compound; case; functional; remark; result
Si3N4 (amorphous, with F and NH, rearranged); recoil ejection of SiF from the surface, T = 0 K, supercell area 1.16 nm², one trajectory following a 16.52 eV outward normal recoil of the whole SiF species, with its Si atom 1.49 Å deeper than the topmost atom and 3 Si–N bonds to the surface; r2SCAN molecular dynamics; a learned potential made the glass; "atomic-sphere magnetic moment of the SiF group at t = 81.41 fs 0.15 μB; atomic-sphere magnetic moment of the SiF group at t = 103.91 fs 0.18 μB"
(111) face of silicon with F at a coverage of 7.8 nm⁻² substituting for H in an original termination of one H per outermost atom; recoil ejection of SiF from the surface, COM kick to SiF along the outward normal, E_recoil = 7.607 eV, 3 Si-Si bonds to slab, group's Si at depth 1.61 Å from topmost atom, A_cell = 1.15 nm², T = 0 K, one run; r2SCAN molecular dynamics; -; "atomic-sphere magnetic moment of the SiF group at t = 9.45 fs 0.00 μB; atomic-sphere magnetic moment of the SiF group at t = 20.08 fs 0.00 μB; atomic-sphere magnetic moment of the SiF group at t = 33.8 fs 0.20 μB; atomic-sphere magnetic moment of the SiF group at t = 50.38 fs 0.08 μB; atomic-sphere magnetic moment of the SiF group at t = 68.99 fs 0.10 μB; atomic-sphere magnetic moment of the SiF group at t = 91.88 fs 0.17 μB"